Calculated properties

With r2SCAN with HSE06 band edges, we obtain for F on O's site in RbH2PO3 (space group P21/c) (site 4e at 0.45 0.51 0.85, in equilibrium with the phases into which the crystal would decompose) (remark: further charges may be stable) a formation energy with Fermi level at valence band top (charge +1) of -2.85 eV, a formation energy with Fermi level at valence band top (charge 0) of 2.47 eV and a formation energy with Fermi level at valence band top (charge -1) of 6.83 eV.
Calculations on Ca on Y's site in Y2S3 (space group Pnma) (site 4c at 0.19 0.25 0.5, in the growth that favours it most) with r2SCAN with HSE06 band edges (remark: further charges may be stable) yield a formation energy with Fermi level at valence band top (charge -1) of 1.47 eV.
With r2SCAN with HSE06 band edges, we obtain for terbium at the copper position in copper vanadium selenide (space group P-43m) (in the growth that favours it most) a formation energy with Fermi level at valence band top (charge +2) of 1.33 eV, a formation energy with Fermi level at valence band top (charge +1) of 1.71 eV, a formation energy with Fermi level at valence band top (charge 0) of 2.61 eV and a formation energy with Fermi level at valence band top (charge -1) of 4.01 eV.
With r2SCAN+rVV10 with HSE06 band edges, we obtain for antimony at the boron position in h-boron nitride (in the growth that favours it most) a formation energy with Fermi level at valence band top (charge +2) of 3.93 eV, a formation energy with Fermi level at valence band top (charge +1) of 4.08 eV, a formation energy with Fermi level at valence band top (charge 0) of 4.78 eV, a formation energy with Fermi level at valence band top (charge -1) of 9.76 eV and a formation energy with Fermi level at valence band top (charge -2) of 14.41 eV.
With r2SCAN with HSE06 band edges, we obtain for antisite silver on the mercury sublattice in Ag<sub>2</sub>HgSiS<sub>4</sub> (space group Pmn2<sub>1</sub>) (in the growth that favours it most) a formation energy with Fermi level at valence band top (charge +1) of 1.05 eV, a formation energy with Fermi level at valence band top (charge 0) of 0.63 eV, a formation energy with Fermi level at valence band top (charge -1) of 0.70 eV and a formation energy with Fermi level at valence band top (charge -3) of 4.84 eV.
Calculations on a zinc vacancy in K<sub>4</sub>ZnAs<sub>2</sub> (space group R-3m) (in the growth that favours it most) with r2SCAN+rVV10 with HSE06 band edges yield a formation energy with Fermi level at valence band top (charge +2) of 0.12 eV, a formation energy with Fermi level at valence band top (charge +1) of 0.08 eV, a formation energy with Fermi level at valence band top (charge 0) of 0.86 eV, a formation energy with Fermi level at valence band top (charge -1) of 2.37 eV and a formation energy with Fermi level at valence band top (charge -2) of 4.34 eV.
Calculations on hydrogen at an interstitial site in ordered BeSiAs<sub>1.5</sub>P<sub>0.5</sub> (space group C2) (in the growth that favours it most) with r2SCAN with HSE06 band edges yield a formation energy with Fermi level at valence band top (charge +1) of 1.19 eV and a formation energy with Fermi level at valence band top (charge -1) of 3.14 eV.
Calculations on holmium at the strontium position in Sr<sub>2</sub>MgSb<sub>2</sub> (space group Cmc2<sub>1</sub>) (site 4a at 0 0.03 0, in the growth that favours it most) with r2SCAN+rVV10 with HSE06 band edges yield a formation energy with Fermi level at valence band top (charge +1) of -0.47 eV and a formation energy with Fermi level at valence band top (charge 0) of 0.88 eV.